DFT results

r²SCAN gives the neutral Si vacancy (V_Si) (site 3 of 3) in cubic Fe8Mn3Si5 [Pm-3m, #221] (32 atoms per supercell) (remark: doubtful) a DOS near E_F (about ±0.4 eV) of 0.530 states/eV per atom, a spin polarization near the Fermi level of 78.58 %, a net μ_spin per cell of 14.03 μB and a largest atomic spin magnetic moment of 3.031 μB.

SCAN+rVV10 gives the (11-20) surface of hexagonal HLuTe [P-6m2, #187] (film thickness 5.8 Å) an electron affinity χ of 3.5 eV.

r²SCAN predicts that a substitutional Sb impurity at the Sn site (Sb_Sn) in trigonal La3NiPd2Sn3 [P31m, #157] (1 out of 9) has a DOS near E_F (about ±0.4 eV) of 0.441 states/eV per atom.

r²SCAN predicts that a substitutional vanadium impurity at the Nb site in high-temperature tetragonal niobium oxyphosphate (1 out of 4) (remark: doubtful) has a ΔE_sub of 2.3 eV.

r²SCAN gives trigonal Al3CuTi4 [P3m1, #156] a DOS near E_F (about ±0.4 eV) of 0.811 states/eV per atom.

PBEsol gives the neutral Sc vacancy (V_Sc) (site 3 of 3) in orthorhombic GaRh6Sc5 [Immm, #71] (24-site supercell, all Δμ = 0 relative to the elemental phases) a formation energy E_f of 3.6 eV.

HSE12 gives the (010) surface of monoclinic AlGa2Li3O6 [Cm, #8] (film thickness 4.6 Å) (remark: doubtful: it includes the strain energy of another functional's geometry) a surface energy γ of 0.9 J/m².

TM gives the neutral La self-interstitial (La_i) in orthorhombic Ir4La3P4 [Immm, #71] (33 atoms per supercell) a DOS near E_F (about ±0.4 eV) of 0.473 states/eV per atom.